Simulation summary

| formula | symmetry | system | theory | calculated E_gap [eV] |
|---|---|---|---|---|
| Cs2AuAs | Cmcm | at 4 GPa | rSCAN | 0.82 |
| Ag2WS4 | I-42m | - | HSE06 | 2.11 |
| Ti3Ru5 | P-6m2 | constrained to the Mo3Ru5 lattice | rev-vdW-DF2 | 0.00 |
| TaNb2MoP4 | P3m1 | - | PBEsol+DMFT | 0.00 |